Computed values

## CSi (#186), Ti substituting for Si at the C-core basal-plane 30° Shockley partial, 4H polytype, Burgers vector 1/3⟨1-100⟩, line along ⟨11-20⟩, glide plane (0001), core structure: glide set, with its core atoms paired along the line, one defect per 12.3 Å of line
r2SCAN meta-GGA results
remark: this method missed its lab check in Si
defect–dislocation interaction energy, attraction counted as positive, Fermi energy 0.44 eV above the valence band edge: 0.64 eV
defect–dislocation interaction energy, attraction counted as positive, Fermi energy 1.85 eV above the valence band edge: 0.66 eV

## gaseous PtCl2(CO), name: carbonyldichloroplatinum
r2SCAN-D4//ωB97X-D3(BJ) results
remark: not checked against measurements
vertical ionization potential: 9.60 eV
adiabatic ionisation energy: 9.56 eV
E(neutral) − E(anion) with both at the neutral equilibrium geometry: 2.44 eV
EA_adiab: 3.19 eV
VDE of the anion: 3.69 eV

## gaseous CoHBr
PBE0-D3(BJ) results
Co-H bond distance, center to ligand: 1.560 Å
Co-Br bond distance, center to ligand: 2.280 Å
IAO charge on the central Co: 1.11 e
net atomic charge of the central cobalt atom by Bader partitioning: 1.00 e

## V_O centre in the near-interface region of the Al2O3/4H-SiC(0001) system, 0.5 Å into the amorphous Al2O3 from interface 2, the C face, (000-1), of 4H-SiC against Al2O3, at a site bonded to 1 Al + 1 C
HSE06 hybrid DFT results
remark: one site in one model; one charge is only metastable; a lower structure may be missing; this method missed its lab check
position of the +2/+1 charge transition level relative to the valence-band maximum of 4H-SiC: -0.34 eV
+2/+1 ionization level below the CBM of 4H-SiC: 3.48 eV
Fermi level above the amorphous Al2O3 VBM at which charge states +2 and +1 have equal formation energy: 2.06 eV
thermodynamic transition level (+2/+1), energy below the conduction band minimum of amorphous Al2O3: 3.38 eV

## a-Al2O3 with an OH site density of 7.2 sites/nm², reaction O-H* + SiMe3(NEt2) → O-SiMe3* + HNEt2 (SiMe3(NEt2) = (diethylamino)trimethylsilane), 1.11 nm² cell
r2SCAN+rVV10 results
remark: one patch of a glass that a learned potential made; the slab has a lower form
H–N separation at the saddle point for the bond that forms: 1.04 Å
Si–O separation at the saddle point for the bond that forms: 2.28 Å
dTS(O–H) of the bond cleaved in the reaction: 2.18 Å
dTS(Si–N) of the bond cleaved in the reaction: 1.93 Å
lower bound on the imaginary frequency along the reaction coordinate at the transition state: 58 1/cm
ZPE correction to the transition-state energy, relative to the separated reactants: 0.16 eV

## wurtzite ZnO with Be on 50% of the cation sites, stress-free, one quasi-random Zn24Be24O48 cell
HSE06 hybrid DFT results
remark: not checked against measurements
ε11^S (static, ⊥ c): 8.79
ε∥(0) for E ∥ c at fixed strain: 10.12

## a-SiO2 with an OH site density of 4.1 sites/nm², reaction Ru(tmm)(CO)3 → Ru(tmm)(CO)2* + CO (Ru(tmm)(CO)3 = tricarbonyl(trimethylenemethane)ruthenium) at a full inhibitor layer of 1,3-dimethylimidazol-2-ylidene (bound by IMe + H* → C5H9N2*; 0.7 per nm²), 1.45 nm² cell, gas at 10 Pa
transition-state theory on HSE06-D3(BJ)//r2SCAN+rVV10 results
remark: not checked against measurements; one patch of a glass that a learned potential made; the slab has a lower form; with estimated vibrations
log10 of the rate coefficient for desorption of the gaseous product in s⁻¹ at 250 °C: 12.9

## gallium nitride GaN (#186), Cu_i at the (10-10) IDB*, charge +1
r2SCAN meta-GGA results
net atomic charge of Cu from Bader analysis, lowest-energy site in the fault: 0.45 e
nearest-neighbour distance of Cu at the lowest-energy site in the fault: 1.876 Å
net atomic charge of Cu from Bader analysis, far from the fault: 0.46 e
nearest-neighbor distance of Cu far from the fault: 1.986 Å